Computed values

At the r2SCAN level, an In atom (bonded to 6 O; 2.70 Å from the defect) at interstitial H (charge +1; as a hydroxyl; nearest metals Zn at 2.4 Å, Zn at 2.4 Å, Zn at 2.5 Å, In at 2.7 Å and Zn at 2.7 Å) in a-In-Zn-O (cation ratio In:Zn = 1:5) (remark: such values missed their lab check, which had only other elements; a learned potential made the glass) shows a quadrupole coupling C_Q of ¹¹⁵In of 199 MHz and a field-gradient asymmetry η of 0.41.